r2SCAN+rVV10 predicts that a film of Ti3AlN (100) on YPO4 (110), coincidence cell 2 (remark: this method failed a lab check: work of separation) has an interface separation energy of 1.09 J/m^2.